First-principles data

* orthorhombic MgScInS<sub>4</sub> (Imma, orthorhombic): r2SCAN meta-GGA bulk modulus B<sub>0</sub> 76 GPa
* monoclinic C<sub>14</sub>H<sub>11</sub>NO<sub>3</sub> (P2<sub>1</sub>, monoclinic): r²SCAN+rVV10 bulk modulus B<sub>0</sub> 9 GPa